First-principles data

OH-terminated amorphous SiO2 (4.1 OH nm⁻²), reaction O-H* + Hf(OtBu)4 → O-Hf(OtBu)3* + tBuOH (Hf(OtBu)4 = tetrakis(tert-butoxo)hafnium) at a full inhibitor layer of bis(dimethylamino)dimethylsilane (bound by SiMe2(NMe2)2 + H* → SiC4H12N* + C2H7N; 2.1 per nm²), less one molecule per cell,, A = 1.45 nm² per cell
functional: r²SCAN+rVV10
remark: not checked against measurements; crowded by its periodic images; one patch of a glass that a learned potential made; the reference layer relaxed to a lower form; the slab has a lower form
ΔE‡ (from the adsorbed state): 0.58 eV